DFT results

At the r²SCAN level, Fe$_6$Co in C2/m, No. 12 shows a log-log slope of magnetic moment versus volume of 0.49 and a hydrostatic bulk modulus of 187 GPa.
According to r²SCAN, IrAu$_2$Sn$_4$ in C2/m, No. 12 has a R(450 nm) of 60 %, a R(550 nm) of 59 %, a R(633 nm) of 60 % and a R(650 nm) of 61 %.
According to r2SCAN+U, Cs2UI2Cl4 in I4/mmm, No. 139 has an ab-plane hole mass of 12 m_e and a hole eff. mass (c direction) of 12 m_e.
According to r²SCAN, TbAl$_4$ in Imma, No. 74 has a spectral width of the hyperbolic regime of 0.00 eV and a mean interband ε″ (800–2500 nm) of 54.
At the r2SCAN+U+rVV10 level, FrMnBr$_3$ in P6$_3$/mmc, No. 194 shows a V/N of 33 A^3/atom.
According to r²SCAN, SrNi$_2$Ir in R-3m, No. 166 has a DOS(E$_F$) (with SOC) of 1.06 per eV per atom.
According to r²SCAN, Ti$_3$VS$_6$ in R-3, No. 148 has a maximum ρλ over the transport axes of 107 ×10⁻¹⁶ Ω m².
At the r2SCAN+rVV10 level, La$_2$RhSe in R-3m, No. 166 shows a Fermi-level density of states of 0.61 per eV per atom.
According to r2SCAN+rVV10, TaNbSe in P4/nmm, No. 129 has a B$_0$ of 85 GPa.
According to r2SCAN+rVV10, RbPuTeCl$_2$ in Cmcm, No. 63 has a total magnetic moment per atom of 1.0 μB/atom.
At the r²SCAN level, Bi$_2$GaAlO$_6$ in P2$_1$/c, No. 14 shows a shortest Al–O bond length of 1.92 Å, a shortest Ga–O bond length of 1.99 Å and a shortest Bi–O bond length of 2.34 Å.
At the r²SCAN level, Li$_3$TiF$_8$ in Cmcm, No. 63 shows an effective DOS N$_v$ (T = 300 K) of 3.7e+20 cm^-3, a spacing between the uppermost valence band and the next one of like spin of 0.06 eV and an E$_{VBM}$ − E$_{VBM}$(opposite spin) of 0.05 eV.
According to r²SCAN, Y$_3$Cu$_2$Zn in P-3m1, No. 164 has a L* (CIELAB colour) of 71, a colour parameter a* of 0.00, a CIELAB b* (+ yellow, − blue) of 7 and a CIELAB chroma C* of 7.
At the r2SCAN shifted to the HSE06 gap level, GeSi$_2$As$_4$ in I-42m, No. 121 shows a theoretical E$_{onset}$ − E$_g$ of 1.12 eV, a direct absorption onset at α = 10 μm⁻¹ of 1.98 eV, a direct optical absorption coefficient α at λ = 589 nm of 19 per μm and an ideal solar conversion efficiency of a 0.5 micron thick PV cell without phonon-assisted absorption of 7.7 %.
According to r2SCAN+rVV10, LiYCdBr6 in P-31c has a m$_e$* of 0.72 m_e.
At the r²SCAN level, TiWCo4 in F-43m shows a magnitude of m$_s$(W) with SOC of 0.47 Bohr magnetons, a magnitude of m$_s$(Co) with SOC of 1.64 Bohr magnetons and a spin contribution to the total magnetic moment with SOC of 6.71 μB per formula unit.
According to r²SCAN, Zr5TiRh6 in C2/m has an EFG V$_{zz}$ (Ti) of 1.09 ×10²¹ V/m², an asymmetry parameter η of the Ti EFG tensor of 0.86, a magnitude of e²qQ/h at the Ti site of 6.52 MHz and a highest-frequency Ti NQR line of 1.29 MHz.
According to r2SCAN+rVV10, RbTlSe5 in Cm has a b-axis hole mass m$_h$,b of 0.38 m_e, a valence-band hole effective mass at an angle of 12° to the reciprocal axis c* of 0.51 m_e and a hole effective mass at 12° from the a axis of 1.5 m_e.
According to r2SCAN+rVV10, Cs3Sr2CaBr9 in P-3m1 has an n-type DOS effective mass of 0.36 m_e, a 300 K effective density of conduction-band states N$_C$ of 5.5e+18 cm^-3, an energy separation to the next conduction band of 0.47 eV, an effective mass (holes) of 2.1 m_e, a density of states effective mass of holes of 7.7 m_e and an effective DOS N$_v$ (T = 300 K) of 5.4e+20 cm^-3.
At the r²SCAN level, Y$_4$GaSnN in Cmcm, No. 63 shows an interband part of Im ε(ω) at a photon energy of 3 eV of 8.5 and an interband part of Im ε(ω) at a photon energy of 5 eV of 7.5.
According to r²SCAN, LaRhO3 in Imma has an n-type DOS effective mass of 4.1 m_e, a 300 K effective density of conduction-band states N$_C$ of 2.1e+20 cm^-3, an energy separation to the next conduction band of 0.13 eV, an effective mass (holes) of 2.2 m_e, a density of states effective mass of holes of 4.1 m_e and an effective DOS N$_v$ (T = 300 K) of 2.1e+20 cm^-3.
According to r2SCAN+U+rVV10, Tl3TiCl6 in P21/c has an electron mass 20° off the [101] direction of 6.6 m_e, an electron effective mass along b of 6.8 m_e and an electron mass 14° off the [10−1] direction of 8.9 m_e.
At the r²SCAN level, CuAm$_3$GeS$_7$ in P6$_3$, No. 173 shows a magnetisation μ$_{0M}$ of 0.81 T and a spin polarization ratio at the Fermi level of 100 %.
At the r²SCAN level, Sr$_4$Tl$_3$Pb in I4/mmm, No. 139 shows a mean Bader effective charge Q$_B$ of Sr of 1.31 e, a mean Bader effective charge Q$_B$ of Tl of -1.23 e and a mean Bader effective charge Q$_B$ of Pb of -1.55 e.
At the HSE06 level, P$_2$Te in C2/m, No. 12 shows a theoretical band gap with SOC of 0.00 eV.
At the r²SCAN level, TlBa$_3$IrO$_6$ in R-3c, No. 167 shows an electron effective mass in the ab plane of 0.83 m_e and an electron m* (∥ c) of 0.99 m_e.
According to r2SCAN+rVV10, C$_6$H$_4$N$_3$Cl in P-1, No. 2 has a second-order elastic constant C$_{24}$ of -2.5 GPa, a second-order elastic constant C$_{25}$ of 0.1 GPa, a second-order elastic constant C$_{26}$ of 1.0 GPa, a second-order elastic constant C$_{34}$ of 12.2 GPa, a second-order elastic constant C$_{35}$ of -3.4 GPa and a second-order elastic constant C$_{36}$ of -1.4 GPa.
According to r²SCAN, Ti$_3$Ni$_2$Rh$_2$As$_4$ in Pm, No. 6 has a second-order elastic constant C$_{44}$ of 64.9 GPa, a second-order elastic constant C$_{55}$ of 70.7 GPa, a second-order elastic constant C$_{66}$ of 72.7 GPa, a second-order elastic constant C$_{15}$ of 11.4 GPa, a second-order elastic constant C$_{25}$ of -4.1 GPa and a second-order elastic constant C$_{35}$ of 8.9 GPa.
At the r2SCAN+SOC level, Ag5InF8 in I-4 shows a SOC-corrected r2SCAN band gap of 0.52 eV.
According to r²SCAN, FePd15Cu4 in P4/mmm has a shortest Fe–Pd bond length of 2.71 Å, a shortest Pd–Cu bond length of 2.71 Å and a distance between nearest palladium atoms of 2.71 Å.
According to HSE06, BaCd2As2S6 in Cmce has a theoretical bandgap of 2.4 eV.
According to r²SCAN, FrLuF$_4$ in C2/c, No. 15 has a per-atom electron population of the occupied Lu(5d) states of 1.0, an occupied Lu 5d band centre relative to the VBM of -2.46 eV, a per-atom electron population of the occupied Lu(4f) states of 14, an occupied Lu 4f band centre relative to the VBM of -0.45 eV, a per-atom electron population of the occupied F(2p) states of 5.6 and an occupied F 2p band centre relative to the VBM of -1.85 eV.